First-principles data

compound  space group  case  method  remark  result
Co4Ag  I4/m, no. 87  +3% biaxial strain in the (001) plane  MS1  -  DOS within ~0.2 eV of E_F 0.704 states/eV per atom; electron spin polarization in an energy window around E_F -58.46 %; largest single-site spin moment (m_max) 1.839 Bohr magnetons
MoTi3Si4  Pmmm, no. 47  +1.5% biaxial strain in the (001) plane  r²SCAN  -  DOS within ~0.2 eV of E_F 0.544 states/eV per atom; energy relative to the unstrained structure 3.032 meV/atom; average in-plane stress (tensile positive) 2.596 GPa
TiZrGe2O8  I-4, no. 82  -1.2% biaxial strain in the (001) plane  SevenNet-0 (machine-learned potential)  -  energy relative to the unstrained structure 3.869 meV/atom; average in-plane stress (tensile positive) -5.038 GPa
MnCrGe  P63/mmc, no. 194  -  LDA  -  DOS within ~0.2 eV of E_F 1.287 states/eV per atom; electron spin polarization in an energy window around E_F -2.75 %; largest single-site spin moment (m_max) 0.461 Bohr magnetons
La3Mg4Sc  P4/mmm  -  SevenNet-l3i5 (machine-learned potential)  -  elastic stiffness constant C44 22.36 GPa; Poisson's ratio (Voigt–Reuss–Hill average) 0.380
Ti2Te3  R-3, no. 148  +1.5% biaxial strain in the (10-10) plane  HSE06  -  theoretical energy band gap 0.00 eV
Zn3PbSSe3  Pmm2, no. 25  +1% uniaxial strain along [010]  r²SCAN  -  energy relative to the unstrained structure 0.192 meV/atom; uniaxial stress σ (positive in tension) 0.234 GPa
AuNb  P4/mmm, no. 123  -  HSE06  -  cell volume per atom 17.2 Å³ per atom
ZnSc2CSn  P4/mmm, no. 123  -  HSE06  doubtful: it includes the strain energy of another functional's geometry  E_f -0.54 eV atom⁻¹
Zr2HfBa3As6  C2/m, no. 12  -  r²SCAN  -  cell volume per atom 26.9 Å³ per atom
Ir6CoRu  P4/mmm, no. 123  at 5 GPa  r²SCAN  -  DOS within ~0.2 eV of E_F 1.065 states/eV per atom
Cu2KRbC4  P-4m2, no. 115  at 4 GPa  HSE06  -  lattice parameter a 4.885 angstrom; c-axis lattice parameter 6.837 angstrom; crystallographic density D_x 3.050 g/cm³; nearest-neighbor distance averaged over all atoms 1.836 angstrom; shortest Rb nearest-neighbour distance 3.127 angstrom; maximum distance from Rb to its first-shell neighbors 3.127 angstrom
scheelite SrWO4  I41/a  +3% uniaxial strain along [110]  r²SCAN  -  cell volume per atom 14.9 Å³ per atom
Rb2KCs3Te6  Imm2, no. 44  -  B1WC  -  theoretical lowest direct band-gap energy E_dir 2.094 eV
C5H8N4O4  Cc, no. 9  -  MGGAC  -  hole effective mass (harmonic mean over directions) 3.643 m_0
SnInAl2Cu2Sc2  Cmmm, no. 65  +0.75% biaxial strain in the (100) plane  HSE06  -  DOS within ~0.2 eV of E_F 0.361 states/eV per atom; energy relative to the unstrained structure 1.203 meV/atom; average in-plane stress (tensile positive) 1.346 GPa